Cu2AlBS4(100) surface in I-4, 10.1 Å thick layer / MS1 (remark: doubtful: it includes the strain energy of another functional's geometry) / surface energy 1.07 J/m²
GaBN2(11-20) surface in P3m1, 5.7 Å thick layer / r²SCAN / surface energy 0.18 J/m²